We ran r²SCAN on CaAg2Au9 [R-3m] and found that its main component V_zz of the EFG tensor at Ca is 2.38 ×10²¹ V/m², its Ca-site field-gradient asymmetry parameter is 0.00, its magnitude of C_Q(Ca) is 2.35 MHz, its highest zero-field quadrupole resonance frequency of the Ca nuclei is 0.503 MHz, its main component V_zz of the EFG tensor at Ag is -1.17 ×10²¹ V/m² and its Ag-site field-gradient asymmetry parameter is 0.00.